DFT results

Within r2SCAN, the Al₃NiZr₂(011̄2) surface (R3̄m) is found to have an E_surf of 2.02 J/m2.

The (120) surface of GdFeAl4 (P21/m) was studied in r2SCAN, where its E_surf equals 1.34 J/m2.

the Pt₉Mn₂Ta(001) surface (P4/mmm) was studied in r2SCAN, where its E_surf equals 1.89 J/m2.

Within r2SCAN, the SnMgAg₂Se₄(001) surface (P4̄2m) is found to have an E_surf of 0.22 J/m2.

the C36 Zn₂Hf(101̄0) surface was studied in r2SCAN, where its E_surf equals 1.81 J/m2.

the Ti₅ON₄(010) surface (Immm) was studied in r2SCAN, where its E_surf equals 1.39 J/m2.

the CoFe₆(011̄5) surface (R3̄m) was studied in r2SCAN, where its E_surf equals 2.63 J/m2.

Within r2SCAN, the SnNiZr half-Heusler(331) surface (NSP calculation) (remark: may be polar) is found to have an E_surf of 2.08 J/m2.

the TiCoO₃(101̄4) surface (R3̄) was studied in r2SCAN, where its E_surf equals 0.98 J/m2.

The (010) surface of Mn2CoB2 (Cmmm) was studied in r2SCAN, where its E_surf equals 2.78 J/m2.

the Ga₂ZnSc₃(101̄2) surface (P3̄m1) was studied in r2SCAN, where its E_surf equals 1.64 J/m2.

Within r2SCAN, the (101) surface of Mo5B6 (Cmmm) is found to have an E_surf of 2.40 J/m2.

Within r2SCAN+rVV10, the BeGeN₂(110) surface (Pna2₁) (remark: may be polar) is found to have an E_surf of 2.49 J/m2.

Within r2SCAN, the CuCo₂Fe₈(001) surface (C2/m) is found to have an E_surf of 2.40 J/m2.

Within r2SCAN, the (10-12) surface of Ti5Ga4 (P63/mcm) is found to have an E_surf of 1.78 J/m2.

Within r2SCAN+rVV10, the Sb₆O₁₃(112) surface (Imm2) (remark: may be polar) is found to have an E_surf of 1.03 J/m2.

The (101̄4) surface of pilsenite (Bi₄Te₃) was studied in r2SCAN+D4, where its E_surf equals 0.46 J/m2.

the Rb₃BAs₂(221̄) surface (C2/c) was studied in r2SCAN, where its E_surf equals 0.23 J/m2.

Within r2SCAN, the (101) surface of Y2Ni2Ga7Ge (I4mm) (no spin) is found to have an E_surf of 1.17 J/m2.

Within r2SCAN, the (11-22) surface of Ca3As2P (P-62m) (remark: may be polar) is found to have an E_surf of 0.86 J/m2.

Within r2SCAN+rVV10, the K₄P₂O₆·4H₂O(110) surface (Cc) (remark: may be polar) is found to have an E_surf of 0.49 J/m2.

Within r2SCAN, the Th₂LaSi₆(112̄0) surface (P6/mmm) is found to have an E_surf of 0.92 J/m2.

Within r2SCAN+rVV10, the Re₂VO₉(010) surface (Cmc2₁) is found to have an E_surf of 0.27 J/m2.

Within r2SCAN, the V₃C(303̄1) surface (P6₃22) is found to have an E_surf of 3.01 J/m2.